Calculated properties

According to LDA, KNi2Te2 [I4/mmm] has a density of states within about 0.2 eV of the Fermi level of 0.946 states/eV per atom, an elastic constant C11 of 72.34 GPa, an elastic constant C12 of 31.07 GPa, an elastic constant C13 of 41.86 GPa, an elastic constant C33 of 45.00 GPa and an elastic constant C44 of -14.11 GPa.
At the BEEF-vdW level, Hf2ZrGe2 [P4/mbm] shows a density of states within about 0.2 eV of the Fermi level of 0.740 states/eV per atom.
At the rMS-RPBEl level, Ag5Sn [#38] shows a density of states within about 0.2 eV of the Fermi level of 0.275 states/eV per atom.
According to WC, Y2ZrN3 [#164] has a density of states within about 0.2 eV of the Fermi level of 0.192 states/eV per atom.
At the WC level, FePt2Ni [#123] (-0.75% biaxial strain parallel to (001)) shows a density of states within about 0.2 eV of the Fermi level of 0.845 states/eV per atom, a mean Fermi velocity of 3.346 10⁵ m/s, a spin polarisation near the Fermi level of -55.35 % and a largest spin moment on one atom of 3.211 μB.
According to AM05, Ge2Si [#139] has a density of states within about 0.2 eV of the Fermi level of 0.434 states/eV per atom and a mean Fermi velocity of 11.67 10⁵ m/s.
According to HSE03, LaCoPtSi2 [P4/nmm] (on the lattice of LaIrPtSi2) has a density of states within about 0.2 eV of the Fermi level of 0.437 states/eV per atom, a spin polarisation near the Fermi level of -3.43 % and a largest spin moment on one atom of 1.111 μB.
At the vdW-DF level, Ca4Ag3Ge [#166] (under uniaxial strain of +1.6% in the [11-20] direction) shows a density of states within about 0.2 eV of the Fermi level of 0.438 states/eV per atom.
At the rev-vdW-DF2 level, Rh3NiAl6 [#38] (pressurized to 4 GPa) shows a density of states within about 0.2 eV of the Fermi level of 0.438 states/eV per atom.
At the AM05 level, ZrTiZnGa [#119] (-3.6% biaxial strain parallel to (001)) shows a density of states within about 0.2 eV of the Fermi level of 0.779 states/eV per atom and a mean Fermi velocity of 3.773 10⁵ m/s.
According to HSE06, MgV3N [#221] has a density of states within about 0.2 eV of the Fermi level of 0.369 states/eV per atom, a spin polarisation near the Fermi level of 20.83 % and a largest spin moment on one atom of 1.313 μB.
According to optB88-vdW, K2Na2CuPdS4 [#8] has a density of states within about 0.2 eV of the Fermi level of 0.266 states/eV per atom.